DFT-HSE06 run on orthorhombic perovskite CaTiO3 finished: HSE06 maximum zone-center phonon frequency without the non-analytical term correction = 834 cm⁻¹
DFT-HSE06 run on K2Cu2ThS4 (space group C2/m, no. 12) finished: HSE06 maximum zone-center phonon frequency without the non-analytical term correction = 309 cm⁻¹, Raman scattering efficiency of the strongest peak in the 150–450 cm⁻¹ range (HSE06) = 213.6 10⁻⁹ per cm and steradian, total Raman scattering efficiency in the 150–450 cm⁻¹ range (HSE06, LO modes excluded) = 425.1 10⁻⁹ per cm and steradian, area of the most intense Raman band in the 150–450 cm⁻¹ range as a percentage of the full-spectrum area (HSE06) = 30 %, Raman shift of the strongest line from 150 to 450 cm⁻¹ calculated with HSE06 = 309 cm⁻¹
DFT-HSE06 run on Cu2Co(AsO4)2 (space group P-1) finished: HSE06 maximum zone-center phonon frequency without the non-analytical term correction = 895 cm⁻¹, band strength A of the most intense infrared absorption with the HSE06 hybrid functional = 1498 km/mol per formula unit, total IR intensity per unit volume (HSE06) = 43.46 km/mol per Å³, relative contribution of the most intense peak to the total infrared intensity at the HSE06 level = 22 %, strongest IR-active phonon frequency from the HSE06 hybrid functional = 746 cm⁻¹
DFT-HSE06 run on SrSn3S4 (space group R-3m, no. 166) finished: HSE06 maximum zone-center phonon frequency without the non-analytical term correction = 254 cm⁻¹
DFT-HSE06 run on BaAu2S2 (space group I41/amd, no. 141) finished: HSE06 maximum zone-center phonon frequency without the non-analytical term correction = 346 cm⁻¹, HSE06 Raman efficiency of the most intense line above 50 cm⁻¹ = 217.9 10⁻⁹ per cm and steradian, total Raman scattering efficiency above 50 cm⁻¹ (HSE06, LO modes excluded) = 372.3 10⁻⁹ per cm and steradian, strongest-peak-to-total Raman area ratio A_peak/A_total (HSE06) = 59 %, ω of the strongest Raman mode in HSE06 = 339 cm⁻¹
DFT-HSE06 run on stannite Cu2CdSiTe4 (space group I-42m) finished: HSE06 maximum zone-center phonon frequency without the non-analytical term correction = 368 cm⁻¹, Raman scattering efficiency of the strongest peak in the 150–450 cm⁻¹ range (HSE06) = 7201.5 10⁻⁹ per cm and steradian, total Raman scattering efficiency in the 150–450 cm⁻¹ range (HSE06, LO modes excluded) = 10525.9 10⁻⁹ per cm and steradian, area of the most intense Raman band in the 150–450 cm⁻¹ range as a percentage of the full-spectrum area (HSE06) = 49 %, Raman shift of the strongest line from 150 to 450 cm⁻¹ calculated with HSE06 = 151 cm⁻¹
HSE06+D3 run on InGa3Se4 (space group P63mc, no. 186) (remark: relaxed again to a c axis 6% shorter than its try's) finished: HSE06 maximum zone-center phonon frequency without the non-analytical term correction = 312 cm⁻¹, relative contribution of the most intense peak to the total infrared intensity at the HSE06 level = 38 %, band strength A of the most intense infrared absorption with the HSE06 hybrid functional = 431 km/mol per formula unit, total IR intensity per unit volume (HSE06) = 5.78 km/mol per Å³, strongest IR-active phonon frequency from the HSE06 hybrid functional = 217 cm⁻¹
DFT-HSE06 run on Cu2FeF9 (space group P-3m1, no. 164) finished: HSE06 maximum zone-center phonon frequency without the non-analytical term correction = 645 cm⁻¹, band strength A of the most intense infrared absorption with the HSE06 hybrid functional = 3319 km/mol per formula unit, total IR intensity per unit volume (HSE06) = 39.44 km/mol per Å³, relative contribution of the most intense peak to the total infrared intensity at the HSE06 level = 52 %, strongest IR-active phonon frequency from the HSE06 hybrid functional = 531 cm⁻¹
DFT-HSE06 run on Zr3SnO8 (space group I-42m, no. 121) finished: HSE06 maximum zone-center phonon frequency without the non-analytical term correction = 732 cm⁻¹, band strength A of the most intense infrared absorption with the HSE06 hybrid functional = 3383 km/mol per formula unit, total IR intensity per unit volume (HSE06) = 97.58 km/mol per Å³, relative contribution of the most intense peak to the total infrared intensity at the HSE06 level = 26 %
DFT-HSE06 run on Ba2AuBi (space group Fm-3m, no. 225) finished: HSE06 maximum zone-center phonon frequency without the non-analytical term correction = 84 cm⁻¹, HSE06 Raman efficiency of the most intense line above 50 cm⁻¹ = 3666.6 10⁻⁹ per cm and steradian, total Raman scattering efficiency above 50 cm⁻¹ (HSE06, LO modes excluded) = 3666.6 10⁻⁹ per cm and steradian, strongest-peak-to-total Raman area ratio A_peak/A_total (HSE06) = 100 %, ω of the strongest Raman mode in HSE06 = 84 cm⁻¹
DFT-HSE06 run on KBiCu2S3 (space group P-1, no. 2) finished: HSE06 maximum zone-center phonon frequency without the non-analytical term correction = 329 cm⁻¹, Raman scattering efficiency of the strongest peak in the 150–450 cm⁻¹ range (HSE06) = 6243.6 10⁻⁹ per cm and steradian, total Raman scattering efficiency in the 150–450 cm⁻¹ range (HSE06, LO modes excluded) = 14090.9 10⁻⁹ per cm and steradian, area of the most intense Raman band in the 150–450 cm⁻¹ range as a percentage of the full-spectrum area (HSE06) = 34 %, Raman shift of the strongest line from 150 to 450 cm⁻¹ calculated with HSE06 = 315 cm⁻¹